Within rSCAN, TeMoO6 [P4mm] is found to have a calculated smallest direct gap of 1.836 eV.
S$_{3}$Se$_{3}$Sn$_{2}$V [No. 156] (ε$_{biax}$ = -2% in the (0001) plane) was studied in PBE+D3(BJ), where its calculated band gap equals 0.00 eV.
TaP (tantalum phosphide) [No. 225] was studied in MS2, where its volume equals 15.9 Å³/atom.
Within GW (G0W0@PBE), Al$_{3}$As$_{2}$P [No. 156] (ε$_{biax}$ = +1.2% in the (0001) plane) is found to have a calculated band gap of 1.96 eV.